Computed values

SevenNet-l3i5 (machine-learned potential) predicts that a neutral Ge self-interstitial (Ge$_{\mathrm{i}}$) in tetragonal PbSiGe$_2$ [P-4m2, tetragonal] (32-site supercell, all Δμ = 0 relative to the elemental phases) (remark: doubtful: the cells may differ in a second way, such as a distortion that only some of them made, so their differences needn't come from the stated change) has an energy of formation of 1.98 eV.
LDA predicts that the (110) surface of FePtGa2 [P4/mmm] (8.4 Å film) (remark: doubtful: it includes the strain energy of another functional's geometry) has a surface energy per unit area of 1.57 J m-2.
PW91 gives a neutral vacant Cd site (Va$_{\mathrm{Cd}}$) (site 3 of 3) in trigonal MgCd [P3m1, trigonal] (supercell size: 24 atoms) a density of states within about 0.4 eV of the Fermi energy of 0.395 states/eV per atom.
PBEsol predicts that a Sr-on-La substitution (Sr$_{\mathrm{La}}$) in tetragonal CeLaFe$_2$Si$_2$ [P4mm, tetragonal] (1 in every 4 substituted) has a density of states within about 0.4 eV of the Fermi energy of 1.375 states/eV per atom.
PBEsol predicts that orthorhombic Pb$_6$ZnSnSe$_3$Te$_5$ [Amm2, orthorhombic] has a crystal density of 7.970 g/cm3, a mean NN distance of 2.991 Å, a cell parameter a of 4.385 Å, a lattice parameter b of 8.780 Å, a cell parameter along the c axis of 24.92 Å and an average distance between Sn and its 6 nearest neighbours of 3.209 Å.
rev-vdW-DF2 predicts that S-MgCuAl$_2$ (001) (10.6 Å slab) has a work function of 4.33 eV.
LDA predicts that rhombohedral Al$_2$AsBi [R3m, rhombohedral] has a ΔH$_f$ of -0.13 eV atom⁻¹.
PBE predicts that RhCo3Si4 [R3] has a cell parameter a of 6.370 Å and a cell parameter along the c axis of 7.863 Å.